Calculated properties

* one Fe adatom on Cl/Si(100)-(2×1) with Cl–Si–Si–Cl dimers: r2SCAN+rVV10 (remark: may depend on the cell and k-mesh) shortest distance to an Si atom at the transition state of the lowest-barrier hop 2.38 Å, transition-state height above the clean surface's topmost atom, for the lowest-barrier hop -1.00 Å, Bader charge at the transition state for the most favourable hop 0.60 e, adatom local spin magnetic moment, magnitude, by Hirshfeld analysis at the saddle of the minimum-barrier hop 2.75 Bohr magnetons